First-principles data

interstitial C near the interface between nitrided SiO2 and the polar faces of 4H-SiC (5.6 Å into the amorphous SiO2 from interface 2, the C face, (000-1), of 4H-SiC against nitrided SiO2, bonded to 2 O + 1 Si at charge +2, bonded to 1 O + 2 Si at charge -2) was studied in HSE06 hybrid DFT (remark: one site in one model; a metastable level; not converged with the cell's size; this method missed its lab check), where its transition level above valence band of 4H-SiC (+2/+1) equals 1.32 eV, its transition level below conduction band of 4H-SiC (+2/+1) equals 1.81 eV, its transition level above valence band of amorphous SiO2 (+2/+1) equals 3.64 eV and its transition level below conduction band of amorphous SiO2 (+2/+1) equals 3.83 eV.